Calculated properties

Br in an interstitial position in tungsten mononitride [Pm-3m] (host N forced off its site and replaced there by Br, exposed to 1 bar HBr + 1 bar H2, compound formation suppressed) was studied in RPBE on rescaled r²SCAN geometries (remark: not checked against measurements; the lowest interstitial has a host atom off its site, which may take a high barrier to reach; in the undisturbed crystal it would dissolve less, bind to vacancies much more strongly and perhaps move faster; the small cell strains the interstitial, raising its energy), where its log₁₀ solubility of Br (Br/host atomic ratio) at 100 °C equals -86.6, its log₁₀ solubility of Br (Br/host atomic ratio) at 400 °C equals -50.0 and its log₁₀ solubility of Br (Br/host atomic ratio) at 800 °C equals -33.0.
Within PBEsol on rescaled r²SCAN geometries, Br in an interstitial position in OsAl [Pm-3m] (at 1 bar Br2, assuming no compound formation) (remark: not checked against measurements; the small cell strains the interstitial, raising its energy) is found to have a log₁₀ solubility of Br (Br/host atomic ratio) at 100 °C of -110.5, a log₁₀ solubility of Br (Br/host atomic ratio) at 400 °C of -63.5 and a log₁₀ solubility of Br (Br/host atomic ratio) at 800 °C of -41.7.
Within DFT-r2SCAN, Br in an interstitial position in dinickel silicide [Pnma] (host Si forced off its site and replaced there by Br, exposed to 1 bar HBr + 1 bar H2, compound formation suppressed) (remark: not checked against measurements; the whole cell distorts with the interstitial, so it may depend much on the cell's size; the small cell strains the interstitial, raising its energy) is found to have a log₁₀ solubility of Br (Br/host atomic ratio) at 100 °C of -114.9, a log₁₀ solubility of Br (Br/host atomic ratio) at 400 °C of -66.0 and a log₁₀ solubility of Br (Br/host atomic ratio) at 800 °C of -43.2.
Within r²SCAN+rVV10 on rescaled r²SCAN geometries, Br in an interstitial position in scandium trialuminide [Pm-3m] (Br on the Al site with the host atom pushed off it, p(Br2) = 1 bar, assuming no compound formation) (remark: not checked against measurements) is found to have a log₁₀ solubility of Br (Br/host atomic ratio) at 100 °C of -59.5, a log₁₀ solubility of Br (Br/host atomic ratio) at 400 °C of -34.7 and a log₁₀ solubility of Br (Br/host atomic ratio) at 800 °C of -23.1.
Within RPBE on rescaled r²SCAN geometries, Br in an interstitial position in tantalum heminitride [P-31m] (HBr and H2 partial pressures of 1 bar each, compound formation neglected) (remark: not checked against measurements; the lowest interstitial has a host atom off its site, which may take a high barrier to reach; in the undisturbed crystal it would dissolve less, bind to vacancies more strongly and perhaps move faster; the small cell strains the interstitial, raising its energy) is found to have a log₁₀ solubility of Br (Br/host atomic ratio) at 100 °C of -118.4, a log₁₀ solubility of Br (Br/host atomic ratio) at 400 °C of -68.0 and a log₁₀ solubility of Br (Br/host atomic ratio) at 800 °C of -44.6.